- Co6CrY (P4/mmm): PET-OMat-S (machine-learned potential) Voigt–Reuss–Hill shear modulus 62.61 GPa, isotropic Young's modulus in the Voigt–Reuss–Hill (VRH) scheme 160.2 GPa, elastic stiffness constant C11 184.1 GPa, elastic stiffness constant C12 82.66 GPa, elastic stiffness constant C13 98.19 GPa, elastic stiffness constant C33 160.6 GPa
- Pb2CdS3 (I4/mmm): GGA-PBEsol Voigt–Reuss–Hill shear modulus 23.91 GPa, isotropic Young's modulus in the Voigt–Reuss–Hill (VRH) scheme 62.87 GPa, elastic stiffness constant C11 90.96 GPa, elastic stiffness constant C12 52.14 GPa, elastic stiffness constant C13 23.95 GPa, elastic stiffness constant C33 127.4 GPa
- GdI3O9 (P2_1/c): GGA-PBEsol Voigt–Reuss–Hill shear modulus 26.31 GPa, isotropic Young's modulus in the Voigt–Reuss–Hill (VRH) scheme 64.61 GPa, largest local magnetic moment (spin contribution) 6.879 Bohr magnetons, Voigt-Reuss-Hill Poisson ratio ν_VRH 0.228, longitudinal wave speed c_L in a polycrystal 3.518 km/s, transverse elastic wave velocity in the polycrystal 2.089 km/s
- Ba3As2Bi (P-62m): PET-OMat-S+D3(BJ) (machine-learned potential) Voigt–Reuss–Hill shear modulus 13.70 GPa, isotropic Young's modulus in the Voigt–Reuss–Hill (VRH) scheme 35.80 GPa, elastic stiffness constant C11 50.77 GPa, elastic stiffness constant C12 29.56 GPa, elastic stiffness constant C13 14.12 GPa, elastic stiffness constant C33 60.76 GPa